Computed values

Sr2PtAg2 (Cmcm, no. 63) was studied in r²SCAN, where its mean net atomic charge of Sr from Bader analysis equals 1.36 e, its mean net atomic charge of Pt from Bader analysis equals -1.40 e and its mean net atomic charge of Ag from Bader analysis equals -0.66 e. Within r²SCAN, Ba4CaIr3O12 (C2/m, no. 12) is found to have a mean net atomic charge of Ba from Bader analysis of 1.63 e, a mean net atomic charge of Ca from Bader analysis of 1.56 e, a mean net atomic charge of Ir from Bader analysis of 1.82 e and a mean net atomic charge of O from Bader analysis of -1.13 e. La2AgGaSe5 (Cmc2_1, no. 36) was studied in r²SCAN+rVV10, where its mean net atomic charge of Ag from Bader analysis equals 0.36 e, its mean net atomic charge of La from Bader analysis equals 1.84 e, its mean net atomic charge of Ga from Bader analysis equals 1.06 e and its mean net atomic charge of Se from Bader analysis equals -1.02 e. Within r²SCAN, Sc2MoRu5B2 (P4/mbm, no. 127) is found to have a mean net atomic charge of Sc from Bader analysis of 1.60 e, a mean net atomic charge of Mo from Bader analysis of 0.64 e, a mean net atomic charge of Ru from Bader analysis of -0.63 e and a mean net atomic charge of B from Bader analysis of -0.34 e. ZrCu3Ga (P2_1/m, no. 11) was studied in r²SCAN, where its mean net atomic charge of Zr from Bader analysis equals 1.57 e, its mean net atomic charge of Cu from Bader analysis equals -0.52 e and its mean net atomic charge of Ga from Bader analysis equals -0.01 e. CaAgZnGa2 (I-4m2, no. 119) was studied in r²SCAN, where its mean net atomic charge of Ca from Bader analysis equals 1.41 e, its mean net atomic charge of Ag from Bader analysis equals -0.57 e, its mean net atomic charge of Zn from Bader analysis equals -0.11 e and its mean net atomic charge of Ga from Bader analysis equals -0.37 e. Na2CeUS4 (P2/m, no. 10) was studied in r²SCAN, where its mean net atomic charge of Na from Bader analysis equals 0.87 e, its mean net atomic charge of Ce from Bader analysis equals 1.84 e, its mean net atomic charge of U from Bader analysis equals 1.94 e and its mean net atomic charge of S from Bader analysis equals -1.38 e. Within r²SCAN, LaTiIr (P4/nmm) is found to have a mean net atomic charge of La from Bader analysis of 1.18 e, a mean net atomic charge of Ti from Bader analysis of 1.33 e and a mean net atomic charge of Ir from Bader analysis of -2.51 e.